{"formula": "NiCoW2", "sg": "Pmmm, No. 47", "xc": "DFT-r2SCAN", "density of states within about 0.4 eV of the Fermi level [states/eV per atom]": 0.684}
{"formula": "WSiC2", "sg": "R3m, No. 160", "xc": "r2SCAN+rVV10", "density of states within about 0.4 eV of the Fermi level [states/eV per atom]": 0.374}
{"formula": "TaNbCN", "sg": "P3m1", "case": "H substituting for N, 25% H", "xc": "DFT-PBE", "density of states within about 0.4 eV of the Fermi level [states/eV per atom]": 0.441}
{"formula": "CrSe2", "case": "sheet", "xc": "DFT (LDA)", "density of states within about 0.4 eV of the Fermi level [states/eV per atom]": 0.746, "spin polarisation near the Fermi level [%]": 78.32, "largest spin moment on one atom [μB]": 2.403}
{"formula": "Cu3SbSe4", "sg": "I-42m, No. 121", "case": "silicon-on-antimony substitution (SiSb), site fraction 1/4", "xc": "DFT-PBEsol", "density of states within about 0.4 eV of the Fermi level [states/eV per atom]": 0.376}
{"formula": "Au4Ti", "sg": "C2/m, No. 12", "case": "copper-on-gold substitution (CuAu), site fraction 1/24", "xc": "AM05", "remark": "doubtful", "density of states within about 0.4 eV of the Fermi level [states/eV per atom]": 0.478}
{"formula": "Ag9In2Sn", "sg": "P2/m", "xc": "DFT-r2SCAN", "density of states within about 0.4 eV of the Fermi level [states/eV per atom]": 0.276}
{"formula": "Ge5Sn7", "sg": "Pmm2", "xc": "DFT-PBEsol", "remark": "doubtful", "density of states within about 0.4 eV of the Fermi level [states/eV per atom]": 0.115}
{"formula": "VTl2CS", "sg": "P-6m2, No. 187", "xc": "DFT-PBEsol", "density of states within about 0.4 eV of the Fermi level [states/eV per atom]": 0.503, "spin polarisation near the Fermi level [%]": 55.08, "largest spin moment on one atom [μB]": 0.988}
{"formula": "InHf2C MAX phase", "case": "neutral hafnium monovacancy (VHf), calculated in a cell of 32 atoms", "xc": "DFT-PBE", "density of states within about 0.4 eV of the Fermi level [states/eV per atom]": 0.419}
{"formula": "TiZrN2", "sg": "P3m1, No. 156", "xc": "DFT-PBEsol", "density of states within about 0.4 eV of the Fermi level [states/eV per atom]": 0.303}
{"formula": "Re7B3", "sg": "P63mc, No. 186", "case": "sulfur-on-boron substitution (SB), S doping level: 8.33%", "xc": "rev-vdW-DF2", "density of states within about 0.4 eV of the Fermi level [states/eV per atom]": 0.543}
{"formula": "Al10WNb", "sg": "P312, No. 149", "case": "silicon-on-aluminum substitution (SiAl) (site 2 of 5), site fraction 1/30", "xc": "DFT-PBE", "remark": "doubtful: the average over energy may be far from the value at the Fermi level itself, and can even change the other way", "density of states within about 0.4 eV of the Fermi level [states/eV per atom]": 0.249}
{"formula": "Pt3S2Se4", "sg": "P-3m1, No. 164", "case": "neutral platinum antisite on the selenium site (PtSe) (site 2 of 2), calculated in a cell of 36 atoms", "xc": "r2SCAN+D3(BJ)-ATM", "density of states within about 0.4 eV of the Fermi level [states/eV per atom]": 0.167}
{"formula": "AlZn2Ni3", "sg": "P4/mmm, No. 123", "case": "neutral zinc antisite on the aluminum site (ZnAl), calculated in a cell of 24 atoms", "xc": "DFT (LDA)", "density of states within about 0.4 eV of the Fermi level [states/eV per atom]": 0.463}
{"formula": "LaSbTe", "sg": "P4/nmm, No. 129", "case": "neutral tellurium monovacancy (VTe), calculated in a cell of 24 atoms", "xc": "AM05", "remark": "doubtful", "density of states within about 0.4 eV of the Fermi level [states/eV per atom]": 0.264}